Formula; Case; Method; Remark; Result
dissociation of adsorbed SiCl into adsorbed Cl and Si on Si-terminated tetragonal MoSi2(112); -; harmonic transition-state theory on optB88-vdW//rev-vdW-DF2; "the same calculation in rev-vdW-DF2 missed its lab check on barriers; the saddle has no imaginary mode on a rigid slab; the saddle is mainly another motion than the bond's breaking"; log10 of the backward rate constant in s⁻¹ (300 °C, per site at unit coverages) 5.1
reaction Ru(tmm)(CO)3* → Ru(tmm)(CO)2* + CO* on Al-terminated RuAl(100); tmm: trimethylenemethane; harmonic transition-state theory on rev-vdW-DF2; "this method missed its lab check on barriers; a bond is so stretched that an adsorbate may be little more than its pieces; DFT didn't follow the whole path"; log10 of the backward rate constant in s⁻¹ (300 °C, per site at unit coverages) -5.5
CHC(C)O(a) → CCO(a) + CH(a) on oxygen-precovered rhodium (211) at 16.9 O nm⁻²; A = 1.07 nm²; harmonic transition-state theory on rev-vdW-DF2; "this method missed its lab check on clean surfaces' barriers; the surface itself rearranges; an adsorbed state may be short-lived; the layer rearranges into a lower form than its reference; the layer has a lower arrangement that the search missed; the layer rearranges into a higher form than its reference, and a lower one may exist; may include a further rebuilding of the surface; the layer is metastable"; log10 of the backward rate constant in s⁻¹ (300 °C, per site at unit coverages) -0.5
the reaction CH2NH2* → CHNH2* + H* on Mo/N-terminated β-Mo2N(001); -; harmonic transition-state theory on rev-vdW-DF2; this method missed its lab check on barriers; log10 of the backward rate constant in s⁻¹ (300 °C, per site at unit coverages) 6.6
reaction Cu(cyclo[CCH2CH2CHCHCH2CH2CH])(hfac)* → Cu(hfac)* + cyclo[CCH2CH2CHCHCH2CH2CH]* on Al-terminated θ-CuAl2(001); hfac: hexafluoroacetylacetonate; harmonic transition-state theory on r2SCAN+rVV10//rev-vdW-DF2; "the same calculation in rev-vdW-DF2 missed its lab check on barriers; the saddle has no imaginary mode on a rigid slab"; log10 of the backward rate constant in s⁻¹ (300 °C, per site at unit coverages) -2.3
the reaction MoO2Br2* → MoOBr2* + O* on Mo(321); -; harmonic transition-state theory on r2SCAN+rVV10//rev-vdW-DF2; "the same calculation in rev-vdW-DF2 missed its lab check on barriers; a pose with a barely broken bond is lower; it probably has a faster way to split; further bonds break past the saddle"; log10 of the backward rate constant in s⁻¹ (300 °C, per site at unit coverages) 8.5
COH(a) → CO(a) + H(a) on the Si-terminated (112) face of the tetragonal polymorph of WSi2; -; harmonic transition-state theory on rev-vdW-DF2; "this method missed its lab check on barriers; a lower minimum than the products' lies just after the saddle"; log10 of the backward rate constant in s⁻¹ (300 °C, per site at unit coverages) 1.9
the reaction Ru(acac)2* + H* → Ru(acac)* + Hacac* on Ru(10-11); Hacac: acetylacetone (enol), acac: acetylacetonate; harmonic transition-state theory on optB88-vdW//rev-vdW-DF2; "the same calculation in rev-vdW-DF2 missed its lab check on barriers; close to its periodic image, so may depend on the cell's size; only an estimate, as no saddle converged"; log10 of the backward rate constant in s⁻¹ (300 °C, per site at unit coverages) 0.1
the reaction CCN* → CN* + C* on Co/Si-terminated CoSi(100); -; harmonic transition-state theory on RPBE//rev-vdW-DF2; the surface itself rearranges; log10 of the backward rate constant in s⁻¹ (300 °C, per site at unit coverages) 6.4
the reaction SiH3N(C(CH3)(NCH(CH3)2))(CH(CH3)2)* → iPr-amd* + SiH3* on Ni/Si-terminated NiSi(111); iPr-amd: N,N'-diisopropylacetamidinate; harmonic transition-state theory on RPBE//rev-vdW-DF2; -; "log10 of the backward rate constant in s⁻¹ (300 °C, per site at unit coverages) -7.4; log10 of the reaction probability per collision from the gas (300 °C) -20.5"
elementary step SiHI2* + * → SiI2* + H* on NbSi2(10-12) with Si termination; -; harmonic transition-state theory on rev-vdW-DF2; "this method missed its lab check on barriers; the surface itself rearranges"; log10 of the backward rate constant in s⁻¹ (300 °C, per site at unit coverages) 8.4
decomposition of surface-bound Al(CH3)3Br to surface-bound Al(CH3)2Br and CH3 on aluminum-terminated Al3Ti(110); -; harmonic transition-state theory on optB88-vdW//rev-vdW-DF2; "the same calculation in rev-vdW-DF2 missed its lab check on barriers; an adsorbate has partly split; only an estimate, as no saddle converged; further bonds break past the saddle"; log10 of the backward rate constant in s⁻¹ (300 °C, per site at unit coverages) 7.2
the reaction Si2H6* + Cl* → SiH3SiH2* + HCl* on Si-terminated TaSi2(10-12); -; harmonic transition-state theory on rev-vdW-DF2; "this method missed its lab check on barriers; a lower path, on which other bonds change too, may exist"; log10 of the backward rate constant in s⁻¹ (300 °C, per site at unit coverages) 3.4
elementary step *Ti(NH)Cl3 → *Ti(HCl)NCl2 on the N/Ti-terminated (100) surface of TiN; -; harmonic transition-state theory on RPBE//rev-vdW-DF2; a bond is so stretched that an adsorbate may be little more than its pieces; log10 of the backward rate constant in s⁻¹ (300 °C) 13.1
reaction Ti(CH3)Cl3* + Al* → Ti(CH3)Cl2* + AlCl* on Al-terminated γ-TiAl(110); -; harmonic transition-state theory on RPBE//rev-vdW-DF2; may include the slab's own magnetism; log10 of the backward rate constant in s⁻¹ (300 °C, per site at unit coverages) 3.8
reaction Ti(cyclo[CCHCHCHCH])* → Ti* + cyclo[CCHCHCHCH]* on Si-terminated C54-TiSi2(111) precovered with 2.2 Ti(Cp) per nm²; A = 1.82 nm²; harmonic transition-state theory on r2SCAN+rVV10//rev-vdW-DF2; "the same calculation in rev-vdW-DF2 missed its lab check on clean surfaces' barriers; the program warned about an electronic state; only an estimate, as no saddle converged"; log10 of the backward rate constant in s⁻¹ (300 °C, per site at unit coverages) 10.2
reaction Al(dmap)(CH3)2* → Al(dmap)(CH3)* + CH3* on Al/Ni-terminated NiAl(110); dmap: 1-dimethylamino-2-propoxide; harmonic transition-state theory on RPBE//rev-vdW-DF2; -; "log10 of the backward rate constant in s⁻¹ (300 °C, per site at unit coverages) 8.1; log10 of the reaction probability per collision from the gas (300 °C) -12.2"
the reaction CH3CCH2* → CH2CCH2* + H* on Co(0001); -; harmonic transition-state theory on optB88-vdW//rev-vdW-DF2; "the same calculation in rev-vdW-DF2 missed its lab check on barriers; the program warned about an electronic state"; log10 of the backward rate constant in s⁻¹ (300 °C, per site at unit coverages) 8.6
formation of AlI* and CH3CH(CH2)CH3* from Al(CH3CH(CH2)CH3)I* on the Al3Ta(110) surface terminated by aluminum; -; harmonic transition-state theory on rev-vdW-DF2; "this method missed its lab check on barriers; the surface itself rearranges"; log10 of the backward rate constant in s⁻¹ (300 °C, per site at unit coverages) 11.7